Relaxed structures from a DFT study of Si on Ga's site at the Ga core of the 90° Shockley partial in GaP (F-43m)

They can include metastable forms and reference structures, such as a clean host or a free molecule. Learned potentials proposed many of the starting structures, and made any amorphous part.

The defect in the dipole's cell (Ga287P288Si, charge +2, net moment 1 μB), relaxed in r2SCAN:
576
Lattice="18.8726 -18.9398 0.0166 21.1277 18.9398 -0.0294 0 0 15.4207" pbc="T T T"
P 15.072 -13.011 0.01
Ga 17.304 -12.219 0.01
P 10.56 -9.862 0.02
P 17.276 -9.854 0.009
P 23.922 -9.838 0.003
Ga 19.506 -9.068 0.007
P 19.545 -6.704 0.009
P 26.16 -6.717 0.003
Ga 28.377 -5.961 0.022
Ga 8.27 -5.887 0.014
Ga 15.101 -5.903 0.005
Ga 21.773 -5.914 0.006
P 28.44 -3.594 0.017
P 8.184 -3.514 0.004
P 15.223 -3.539 0.005
P 21.896 -3.549 0.004
Ga 3.652 -2.763 0.006
Ga 17.497 -2.756 0.008
Ga 24.127 -2.755 -0.004
P 3.305 -0.403 0.043
P 17.817 -0.405 0.02
Ga 1.049 0.402 0.003
Ga 7.573 0.424 0.004
Ga 20.057 0.405 -0.005
P 34.082 2.714 0.002
P 20.334 2.759 0.001
P 13.819 2.88 -0.001
Ga 16.016 3.612 0.002
Ga 22.578 3.562 -0.004
Ga 36.306 3.566 -0.014
P 16.074 5.95 0.008
P 22.684 5.922 -0.001
P 29.432 5.862 0.033
Ga 18.283 6.723 -0.001
Ga 24.925 6.701 0.003
Ga 31.678 6.683 -0.001
P 11.67 9.051 -0.011
P 18.297 9.074 0.004
P 24.958 9.069 -0.002
Ga 13.88 9.814 0.027
Ga 20.507 9.866 -0.006
Ga 27.194 9.859 0.009
P 20.465 12.227 -0.011
P 27.169 12.233 -0.009
Ga 16.051 12.944 -0.007
Ga 22.679 13.016 -0.015
P 22.566 15.378 -0.026
Ga 18.125 16.149 -0.023
Ga 29.416 3.472 0.088
P 13.853 12.159 0.069
Ga 30.661 -2.893 0.225
Ga 13.416 0.582 0.232
P 31.265 -0.6 0.749
Ga 11.171 0.617 1.232
P 33.332 -0.6 1.64
P 11.757 -3.409 1.79
P 10.561 2.841 1.806
P 16.326 -16.168 1.932
Ga 18.541 -15.366 1.935
P 18.428 -13.01 1.935
P 25.045 -12.982 1.915
Ga 13.913 -12.252 1.939
Ga 20.642 -12.219 1.933
P 13.909 -9.864 1.935
P 20.613 -9.86 1.932
P 27.223 -9.865 1.913
Ga 16.154 -9.068 1.939
Ga 22.825 -9.066 1.932
Ga 29.442 -9.138 1.929
Ga 9.44 -9.038 1.95
P 29.433 -6.806 1.936
P 16.195 -6.694 1.944
P 22.857 -6.71 1.932
P 9.451 -6.638 1.936
Ga 18.443 -5.914 1.938
Ga 25.074 -5.937 1.928
Ga 11.704 -5.814 1.875
P 25.167 -3.575 1.924
P 4.823 -3.538 1.94
P 18.569 -3.548 1.944
Ga 33.753 -2.923 1.932
Ga 27.381 -2.823 1.938
Ga 14.117 -2.705 1.912
Ga 20.819 -2.749 1.929
P 27.706 -0.463 1.868
P 21.139 -0.396 1.914
Ga 23.406 0.405 1.861
Ga 37.758 0.413 1.889
P 4.074 2.765 1.917
P 17.037 2.761 1.933
P 23.696 2.758 1.913
Ga 32.839 3.433 1.931
Ga 25.978 3.521 1.92
Ga 6.236 3.616 1.882
Ga 19.258 3.558 1.931
Ga 12.725 3.689 1.894
P 32.794 5.837 1.919
P 19.359 5.917 1.929
P 26.055 5.894 1.925
P 12.768 6.007 1.924
Ga 8.371 6.739 1.867
Ga 14.987 6.724 1.935
Ga 21.581 6.715 1.927
P 21.613 9.078 1.924
P 28.335 9.062 1.937
Ga 17.192 9.847 1.933
Ga 23.84 9.868 1.924
P 17.151 12.2 1.931
P 23.811 12.235 1.916
Ga 19.349 13.002 1.919
Ga 26.039 13.033 1.92
P 19.237 15.362 1.905
Ga 21.429 16.168 1.9
P 21.117 18.53 1.898
Ga 31.63 -6.056 2.04
Ga 7.055 -2.719 1.97
P 6.741 -0.353 2.045
P 14.598 -0.385 2.007
Ga 4.431 0.413 1.955
Ga 16.814 0.402 1.972
Ga 28.311 6.669 1.964
P 14.988 9.063 1.951
P 30.491 2.654 2.066
P 31.589 -3.718 2.173
Ga 29.859 0.364 2.376
P 11.189 -0.339 3.5
Ga 26.599 0.383 3.747
Ga 34.303 0.388 3.713
Ga 26.118 -9.112 3.845
P 12.81 -6.627 3.834
Ga 24.118 -2.768 3.848
Ga 10.709 -2.662 3.772
P 3.319 -0.41 3.85
P 24.39 -0.41 3.823
P 36.603 -0.413 3.757
Ga 1.079 0.407 3.834
P 34.053 2.737 3.836
P 13.732 2.777 3.816
P 7.312 2.899 3.834
Ga 22.59 3.556 3.845
Ga 36.301 3.555 3.823
Ga 9.507 3.676 3.751
P 22.694 5.922 3.849
P 9.474 6.003 3.793
Ga 24.936 6.709 3.85
P 24.974 9.084 3.848
P 20.46 12.216 3.846
P 27.214 12.279 3.844
Ga 22.672 13.008 3.842
P 22.558 15.369 3.829
Ga 18.127 16.17 3.824
P 19.654 -16.174 3.86
Ga 21.852 -15.369 3.861
P 15.068 -13.021 3.862
P 21.747 -13.016 3.859
Ga 17.302 -12.226 3.861
Ga 23.946 -12.223 3.854
P 10.559 -9.868 3.872
P 17.277 -9.862 3.862
P 23.911 -9.875 3.856
Ga 19.507 -9.074 3.86
Ga 12.79 -9.026 3.853
P 26.119 -6.773 3.854
P 19.547 -6.712 3.861
Ga 28.339 -6.089 3.863
Ga 15.08 -5.876 3.869
Ga 21.772 -5.917 3.858
Ga 8.33 -5.806 3.87
P 28.33 -3.769 3.852
P 21.892 -3.556 3.855
P 34.844 -3.619 3.876
P 15.174 -3.503 3.88
P 8.343 -3.389 3.866
Ga 3.639 -2.773 3.86
Ga 17.469 -2.74 3.869
P 17.813 -0.392 3.924
Ga 13.465 0.413 3.898
Ga 20.076 0.404 3.87
P 27.074 2.713 3.872
P 20.345 2.76 3.854
Ga 15.954 3.551 3.854
P 16.045 5.909 3.862
P 29.426 5.856 3.918
Ga 18.261 6.697 3.856
Ga 31.678 6.673 3.855
Ga 11.68 6.755 3.851
P 11.668 9.085 3.858
P 18.287 9.054 3.856
Ga 13.89 9.808 3.886
Ga 20.498 9.855 3.852
Ga 27.215 9.888 3.857
P 13.871 12.142 3.926
Ga 16.052 12.963 3.865
Ga 7.635 0.598 4.023
Ga 29.401 3.466 3.985
Ga 30.446 -2.922 4.103
P 29.877 -0.615 4.646
Ga 10.071 0.617 5.306
P 27.802 -0.607 5.514
P 33.423 -0.465 5.687
Ga 37.736 0.404 5.696
P 10.526 2.873 5.691
Ga 8.374 6.746 5.736
P 21.132 18.541 5.727
P 16.306 -16.175 5.782
Ga 18.53 -15.377 5.786
P 18.421 -13.017 5.79
P 25.047 -12.978 5.79
Ga 13.945 -12.21 5.79
Ga 20.639 -12.228 5.789
P 20.607 -9.868 5.789
P 27.224 -9.856 5.774
P 13.923 -9.834 5.78
Ga 16.166 -9.058 5.787
Ga 22.82 -9.077 5.783
Ga 29.439 -9.113 5.803
Ga 9.438 -9.042 5.8
P 29.433 -6.778 5.811
P 16.204 -6.692 5.784
P 22.847 -6.723 5.786
P 9.447 -6.644 5.798
Ga 25.063 -5.964 5.783
Ga 18.45 -5.913 5.787
Ga 11.701 -5.824 5.78
P 4.808 -3.559 5.782
P 18.577 -3.552 5.785
P 25.134 -3.611 5.783
P 11.749 -3.425 5.772
Ga 27.344 -2.915 5.763
Ga 20.825 -2.753 5.783
Ga 33.735 -2.831 5.788
Ga 7.033 -2.739 5.78
Ga 14.073 -2.679 5.824
P 6.551 -0.397 5.846
P 21.145 -0.401 5.791
Ga 4.326 0.416 5.788
Ga 16.66 0.409 5.836
Ga 23.38 0.415 5.769
P 4.076 2.774 5.772
P 17.017 2.758 5.786
P 23.679 2.766 5.78
Ga 19.25 3.548 5.778
Ga 25.945 3.548 5.774
Ga 32.922 3.542 5.802
Ga 6.247 3.62 5.793
Ga 12.752 3.602 5.76
P 12.756 5.947 5.769
P 19.356 5.911 5.782
P 26.043 5.913 5.785
P 32.843 5.91 5.78
Ga 14.972 6.704 5.793
Ga 21.581 6.706 5.776
Ga 28.296 6.693 5.82
P 14.983 9.048 5.811
P 21.612 9.07 5.777
P 28.329 9.076 5.792
Ga 17.191 9.833 5.784
Ga 23.839 9.857 5.776
P 17.158 12.184 5.782
P 23.806 12.224 5.768
Ga 19.35 13.008 5.771
Ga 26.032 13.016 5.768
P 19.239 15.372 5.755
Ga 21.434 16.176 5.755
Ga 31.639 -6.042 5.866
P 31.607 -3.702 5.95
P 14.341 -0.321 5.945
P 30.687 2.702 5.925
Ga 31.286 0.408 6.229
P 9.781 -0.387 7.435
Ga 10.41 -2.695 7.623
P 24.543 -0.409 7.633
Ga 26.85 0.387 7.583
Ga 34.538 0.373 7.568
Ga 9.485 3.663 7.637
P 19.649 -16.175 7.714
Ga 21.848 -15.373 7.717
P 15.073 -13.01 7.719
P 21.753 -13.013 7.715
Ga 17.304 -12.219 7.719
Ga 23.946 -12.189 7.71
P 10.559 -9.86 7.731
P 17.276 -9.853 7.718
P 23.925 -9.842 7.711
Ga 19.507 -9.068 7.716
Ga 26.139 -9.07 7.703
Ga 12.798 -9.045 7.713
P 12.834 -6.659 7.695
P 19.545 -6.705 7.718
P 26.161 -6.718 7.713
Ga 28.377 -5.962 7.733
Ga 8.265 -5.893 7.727
Ga 15.098 -5.899 7.714
Ga 21.774 -5.914 7.714
P 28.44 -3.595 7.728
P 34.836 -3.645 7.701
P 8.182 -3.526 7.727
P 15.218 -3.535 7.709
P 21.896 -3.55 7.713
Ga 3.663 -2.759 7.72
Ga 17.492 -2.754 7.715
Ga 24.128 -2.756 7.705
P 17.808 -0.403 7.718
P 36.745 -0.421 7.653
Ga 1.075 0.404 7.71
Ga 20.051 0.405 7.699
P 27.111 2.732 7.676
P 34.082 2.715 7.711
P 7.338 2.787 7.698
P 20.332 2.759 7.709
P 13.815 2.887 7.713
Ga 16.013 3.612 7.717
Ga 22.576 3.561 7.705
Ga 36.307 3.567 7.695
P 22.683 5.921 7.709
P 29.432 5.862 7.743
P 9.465 5.991 7.662
P 16.076 5.952 7.72
Ga 11.68 6.728 7.694
Ga 18.285 6.724 7.711
Ga 24.924 6.701 7.713
Ga 31.677 6.685 7.71
P 11.672 9.06 7.702
P 18.299 9.076 7.714
P 24.957 9.068 7.709
Ga 13.883 9.819 7.739
Ga 20.51 9.869 7.705
Ga 27.192 9.857 7.72
P 20.469 12.23 7.7
P 27.166 12.229 7.704
Ga 16.052 12.947 7.704
Ga 22.683 13.02 7.697
P 22.575 15.383 7.684
Ga 18.127 16.15 7.686
P 3.348 -0.397 7.756
Ga 7.594 0.419 7.778
Ga 29.416 3.473 7.798
P 13.854 12.163 7.78
Ga 30.661 -2.893 7.935
Ga 13.391 0.592 7.969
P 31.265 -0.6 8.459
Ga 11.16 0.624 9.033
P 33.332 -0.6 9.349
P 11.765 -3.402 9.521
P 10.557 2.86 9.534
P 16.327 -16.168 9.64
Ga 18.542 -15.367 9.643
P 18.429 -13.01 9.643
P 25.043 -12.98 9.628
Ga 13.913 -12.252 9.648
Ga 20.644 -12.219 9.64
P 13.909 -9.863 9.643
P 20.613 -9.861 9.641
P 27.22 -9.856 9.63
Ga 16.155 -9.068 9.647
Ga 22.826 -9.066 9.64
Ga 29.442 -9.135 9.642
P 29.433 -6.803 9.648
P 22.857 -6.71 9.64
Ga 18.444 -5.914 9.646
Ga 25.074 -5.937 9.638
Ga 11.706 -5.809 9.598
P 25.167 -3.575 9.634
P 18.57 -3.548 9.65
Ga 33.753 -2.922 9.642
Ga 27.381 -2.823 9.648
Ga 14.128 -2.703 9.624
Ga 20.82 -2.749 9.637
P 27.706 -0.463 9.578
P 21.138 -0.395 9.618
Ga 23.406 0.405 9.568
Ga 37.762 0.414 9.593
P 4.071 2.764 9.63
P 17.044 2.761 9.643
P 23.697 2.758 9.622
Ga 32.839 3.433 9.64
Ga 25.978 3.521 9.629
Ga 6.23 3.617 9.598
Ga 19.262 3.559 9.641
Ga 12.726 3.694 9.611
P 32.794 5.837 9.629
P 19.362 5.918 9.64
P 26.055 5.895 9.635
P 12.77 6.012 9.638
Ga 14.99 6.727 9.646
Ga 21.583 6.716 9.638
Ga 8.366 6.751 9.588
P 21.615 9.08 9.635
P 28.336 9.063 9.648
Ga 17.194 9.849 9.643
Ga 23.841 9.87 9.635
P 17.153 12.201 9.641
P 23.813 12.238 9.628
Ga 19.35 13.003 9.629
Ga 26.041 13.038 9.632
P 19.238 15.363 9.614
Ga 21.43 16.169 9.609
P 21.123 18.532 9.598
Ga 9.441 -9.036 9.662
P 16.195 -6.694 9.651
P 9.452 -6.635 9.65
P 4.828 -3.532 9.656
Ga 7.058 -2.697 9.688
P 14.617 -0.385 9.714
Ga 4.456 0.414 9.693
Ga 16.826 0.4 9.679
Ga 28.311 6.67 9.675
P 14.989 9.065 9.662
Ga 31.63 -6.054 9.751
P 6.76 -0.331 9.822
P 30.491 2.654 9.776
P 31.589 -3.716 9.884
Ga 29.859 0.364 10.087
P 11.269 -0.311 11.315
Ga 34.304 0.388 11.421
P 12.816 -6.634 11.546
Ga 10.715 -2.652 11.5
P 24.388 -0.409 11.533
P 36.605 -0.413 11.462
Ga 1.067 0.407 11.541
Ga 26.598 0.383 11.457
P 34.054 2.737 11.545
P 13.75 2.774 11.521
Ga 36.301 3.554 11.532
Ga 9.47 3.681 11.456
P 9.472 6.006 11.511
P 22.553 15.368 11.54
Ga 18.127 16.17 11.533
P 19.648 -16.173 11.57
Ga 21.845 -15.367 11.572
P 15.069 -13.021 11.57
P 21.743 -13.015 11.569
Ga 17.302 -12.227 11.569
Ga 23.941 -12.218 11.563
P 10.56 -9.87 11.583
P 17.278 -9.862 11.57
P 23.908 -9.871 11.566
Ga 19.508 -9.074 11.569
Ga 26.115 -9.106 11.559
Ga 12.793 -9.031 11.564
P 26.118 -6.769 11.567
P 19.547 -6.711 11.57
Ga 28.338 -6.087 11.574
Ga 15.085 -5.88 11.579
Ga 21.772 -5.916 11.567
Ga 8.334 -5.796 11.583
P 28.33 -3.768 11.563
P 21.891 -3.555 11.564
P 34.843 -3.62 11.586
P 15.185 -3.508 11.588
P 8.345 -3.374 11.586
Ga 3.631 -2.77 11.57
Ga 24.117 -2.767 11.558
Ga 17.478 -2.742 11.579
P 3.297 -0.409 11.559
P 17.828 -0.393 11.631
Ga 13.531 0.41 11.626
Ga 20.086 0.404 11.579
P 27.074 2.713 11.582
P 20.35 2.761 11.563
P 7.285 2.902 11.552
Ga 15.967 3.554 11.564
Ga 22.593 3.557 11.554
P 16.048 5.91 11.572
P 22.696 5.923 11.559
P 29.427 5.856 11.628
Ga 18.263 6.698 11.567
Ga 24.938 6.71 11.56
Ga 31.679 6.672 11.565
Ga 11.679 6.754 11.562
P 11.668 9.083 11.57
P 18.287 9.054 11.567
P 24.976 9.086 11.558
Ga 13.89 9.807 11.597
Ga 20.498 9.855 11.563
Ga 27.217 9.892 11.567
P 13.871 12.141 11.637
P 20.458 12.216 11.556
P 27.217 12.283 11.556
Ga 16.052 12.962 11.575
Ga 22.671 13.007 11.552
Ga 29.401 3.466 11.695
Ga 30.445 -2.921 11.814
Ga 7.709 0.614 11.832
P 29.877 -0.614 12.357
Si 9.95 0.623 12.894
P 27.801 -0.606 13.224
P 33.425 -0.466 13.397
Ga 37.728 0.403 13.405
P 10.51 2.787 13.363
Ga 8.367 6.747 13.447
P 21.12 18.539 13.435
P 16.303 -16.176 13.492
Ga 18.526 -15.376 13.497
P 18.419 -13.017 13.501
P 25.037 -12.968 13.503
Ga 13.947 -12.214 13.499
Ga 20.636 -12.226 13.499
P 20.605 -9.867 13.5
P 27.222 -9.855 13.487
P 13.926 -9.839 13.49
Ga 16.168 -9.061 13.497
Ga 22.818 -9.076 13.494
Ga 29.437 -9.113 13.514
Ga 9.44 -9.043 13.511
P 29.432 -6.779 13.522
P 16.208 -6.694 13.495
P 22.845 -6.721 13.497
P 9.451 -6.643 13.508
Ga 25.061 -5.961 13.495
Ga 18.453 -5.914 13.498
Ga 11.707 -5.836 13.491
P 4.798 -3.562 13.49
P 18.58 -3.553 13.498
P 25.133 -3.609 13.494
P 11.769 -3.436 13.476
Ga 27.343 -2.914 13.473
Ga 20.828 -2.753 13.495
Ga 33.735 -2.831 13.498
Ga 7.012 -2.72 13.489
Ga 14.095 -2.685 13.534
P 6.479 -0.395 13.546
P 21.146 -0.4 13.504
Ga 4.285 0.411 13.506
Ga 23.381 0.416 13.481
P 4.061 2.774 13.485
P 17.027 2.758 13.496
P 23.68 2.767 13.491
Ga 19.258 3.549 13.489
Ga 25.946 3.548 13.485
Ga 32.922 3.541 13.513
Ga 6.226 3.635 13.493
Ga 12.748 3.563 13.461
P 12.742 5.917 13.476
P 19.359 5.912 13.492
P 26.044 5.914 13.495
P 32.844 5.908 13.49
Ga 14.962 6.688 13.501
Ga 21.583 6.706 13.487
Ga 28.297 6.693 13.53
P 14.976 9.036 13.52
P 21.612 9.069 13.488
P 28.33 9.077 13.502
Ga 17.186 9.825 13.494
Ga 23.839 9.856 13.486
P 17.154 12.178 13.492
P 23.804 12.222 13.478
Ga 19.346 13.004 13.481
Ga 26.029 13.016 13.477
P 19.233 15.368 13.466
Ga 21.427 16.174 13.465
Ga 31.638 -6.043 13.576
Ga 16.695 0.407 13.551
P 30.687 2.701 13.636
P 31.607 -3.702 13.66
P 14.394 -0.332 13.661
Ga 31.287 0.407 13.939
P 9.783 -0.349 14.988
Ga 10.414 -2.691 15.293
P 24.543 -0.408 15.346
Ga 26.85 0.387 15.294
Ga 34.538 0.373 15.28
Ga 9.477 3.628 15.331
P 19.643 -16.175 15.427
Ga 21.841 -15.37 15.427
P 21.748 -13.011 15.427
Ga 23.94 -12.185 15.423
Ga 12.8 -9.052 15.423
Ga 26.137 -9.069 15.414
P 12.839 -6.669 15.404
P 34.835 -3.647 15.412
P 36.744 -0.422 15.366
P 27.111 2.733 15.387
P 7.321 2.788 15.392
P 9.468 5.963 15.356
Ga 11.677 6.717 15.399
